{"compound": "Ba2 N1 Nb1 O3", "space_group": "Cmcm", "method": "DFT (r2SCAN)", "net moment [μB/atom]": 0.00}
{"compound": "As4 Ca3 Fe3 O16", "space_group": "P21/c", "method": "r2SCAN+U", "net moment [μB/atom]": 0.00}
{"compound": "Ba2 Nd1 O6 Ru1", "space_group": "C2/m", "method": "DFT (r2SCAN)", "remark": "4f moments left out", "net moment [μB/atom]": 0.00}
{"compound": "Sc3AlO6", "space_group": "Ia-3", "method": "DFT (r2SCAN)", "net moment [μB/atom]": 0.00}